Simulation summary

1. the reaction Ru(cyclo[CCHCHCHCHCH])(chd)* → Ru(chd)* + cyclo[CCHCHCHCHCH]* on Ru(10-15), chd: 1,3-cyclohexadiene: rev-vdW-DF2 (remark: this method puts whole depositions too far uphill) reaction energy with each species adsorbed separately -0.26 eV
2. Si0.5Ge0.5(100)-(2×1), with one H on each dimer atom, reaction aniline → NHPh* + H* (by N-H scission, opening one of the surface's Si-Ge bonds), 1.22 nm² cell: ωB97M-V//r2SCAN+rVV10 (remark: not checked against measurements; one random arrangement of the alloy) reaction energy to the adsorbed products, relative to the separated reactants -0.63 eV
3. formation of MoO2(NH2)* and HBr* from MoO2(NH2)Br* and H* on the (001) facet of β-Mo2N terminated by both molybdenum and nitrogen: r2SCAN+rVV10//rev-vdW-DF2 (remark: this method puts whole depositions too far uphill) reaction energy with each species adsorbed separately 2.65 eV
4. OH-terminated amorphous Al2O3 (7.2 OH nm⁻²), reaction [C6H6N]* + GaMe3 → Me* + [C6H6N]GaMe2 (GaMe3 = trimethylgallium) at a full inhibitor layer of aniline (bound by aniline + OH* → C6H6N* + H2O; 4.5 per nm²), slab cell with a surface area of 1.11 nm²: r2SCAN+rVV10 (remark: not checked against measurements; one patch of a glass that a learned potential made; the slab has a lower form) overall reaction energy, separated reactants to separated products 2.15 eV
5. HCOOH(ads) → CHOH(ads) + O(ads) on the Mo(111) surface: RPBE//rev-vdW-DF2 (remark: not checked against measurements) reaction energy with each species adsorbed separately -0.29 eV
6. dissociation of adsorbed CH3N(CH3)CH2CHNCH3 into CH3N(CH3)CH2CNCH3* and H* on Si-terminated CoSi2(111): rev-vdW-DF2 (remark: not checked against measurements) reaction energy with each species adsorbed separately -0.23 eV
7. bare Si(100) in the p(2×2) buckled-dimer reconstruction, reaction Si2H6 → SiH2(SiH3)* + H*, slab cell with a surface area of 1.18 nm²: HSE06-D3(BJ)//r2SCAN+rVV10 (remark: not checked against measurements) reaction energy to the adsorbed products, relative to the separated reactants -2.32 eV
8. the reaction CH3NH* → CH3* + NH* on Si-terminated PtSi(011) (axes b < a < c): RPBE//rev-vdW-DF2 (remark: not checked against measurements; the surface itself rearranges) reaction energy with each species adsorbed separately 0.00 eV
9. the reaction CH3C(O)O* → CH3CO* + O* on Rh(111): optB88-vdW//rev-vdW-DF2 (remark: not checked against measurements) reaction energy with each species adsorbed separately 0.25 eV
10. reaction Ti(cyclo[CCHCHCHCH])(N(CH3)2)3* → Ti(N(CH3)2)3* + cyclo[CCHCHCHCH]* on N/Ti-terminated TiN(100): RPBE//rev-vdW-DF2 (remark: this method puts whole depositions too far uphill) reaction energy with each species adsorbed separately 0.79 eV
11. Al(CH3CH(CH2)CH3)(CH2CHCH2)* → Al(CH2CHCH2)* + CH3CH(CH2)CH3* over the Al/Co-terminated CoAl (110) surface: rev-vdW-DF2 (remark: this method puts whole depositions too far uphill) reaction energy with each species adsorbed separately 0.17 eV
12. OH-terminated amorphous SiO2 (4.1 OH nm⁻²), reaction O-[C3H9Si]* + Si2Cl6 → O-Si(SiCl3)Cl2* + [C3H9Si]Cl at a full inhibitor layer of (dimethylamino)trimethylsilane (bound by SiMe3(NMe2) + H* → SiC3H9* + C2H7N; 2.8 per nm²), slab cell with a surface area of 1.45 nm²: HSE06-D3(BJ)//r2SCAN+rVV10 (remark: not checked against measurements; one patch of a glass that a learned potential made; the slab has a lower form) reaction energy to the adsorbed products, relative to the separated reactants -0.30 eV, overall reaction energy, separated reactants to separated products -0.03 eV
13. CHCHO(ads) → C2H2(ads) + O(ads) on the Cu(111) surface: RPBE//rev-vdW-DF2 (remark: not checked against measurements) reaction energy with each species adsorbed separately 0.78 eV
14. reaction AlH2(CH3CH(CH3)O)* → AlH2* + CH3CH(CH3)O* on Al-terminated γ-TiAl(110): RPBE//rev-vdW-DF2 (remark: this method puts whole depositions too far uphill) reaction energy with each species adsorbed separately 0.40 eV
15. reaction Ti(N(CH3)2)2Cl* + Al(CH3)2Cl2* → Ti(N(CH3)2)2(CH3)Cl* + Al(CH3)Cl2* on Al-terminated Al3Ti(110): rev-vdW-DF2 (remark: this method puts whole depositions too far uphill) reaction energy with each species adsorbed separately -0.25 eV
16. SiHOC(CH3)(CHC(CH3)(O))(a) → SiOC(CH3)(CHC(CH3)(O))(a) + H(a) on iridium(211): optB88-vdW//rev-vdW-DF2 (remark: not checked against measurements) reaction energy with each species adsorbed separately -0.95 eV
17. hydroxylated m-ZrO2(-111) with 4.5 × 10¹⁴ bridging OH/cm², reaction Mo(CO)6 → Mo(CO)5* + CO, slab cell with a surface area of 1.33 nm²: rev-vdW-DF2//r2SCAN+rVV10 (remark: not checked against measurements) reaction energy to the adsorbed products, relative to the separated reactants -0.03 eV, overall reaction energy, separated reactants to separated products 0.14 eV, ΔE_des (gaseous product) 0.17 eV
18. clean (001) surface of C54-TiSi2, reaction MoOCl4 → MoOCl2* + Cl* + Cl* (in which further bonds part too), slab cell with a surface area of 1.57 nm²: optB88-vdW//r2SCAN+rVV10 (remark: not checked against measurements; other bonds change too; the slab has a lower form) reaction energy to the adsorbed products, relative to the separated reactants -6.56 eV